DFT results

Nb1 S4 W1 in Cm, monoclinic, uniaxially strained by -1.5% along [010]; r2SCAN+D3(BJ); distance from S to its farthest first-shell neighbor: 2.476 Å; mean transverse strain ε_trans: 0.269 %